First-principles data

[PBEsol ΔSCF on r²SCAN+rVV10 geometries] SiO2(101) (α-cristobalite, single SiOH: 4.9 nm⁻²), N atom (bonded to 2 C and Al) of intact adsorbed Al(NMe2)3, at a coverage of 0.61/nm² (remark: not checked against measurements; at best metastable, as a reacted form is lower): core-level N 1s binding-energy shift (relative to N bonded to 2 C and Al in gaseous Al(NMe2)3) = -0.20 eV